First-principles data

We ran r²SCAN+rVV10 on r²SCAN geometries on an interstitial Pb atom in OSG (SiCOH) with two methyl groups per three Si atoms (averaged over the lowest-energy site in each cell) (remark: not checked against measurements; the glass is a bond-switching model) and found that its transition level above valence band (+2/+1) is 2.01 eV and its transition level above valence band (+1/0) is 3.44 eV.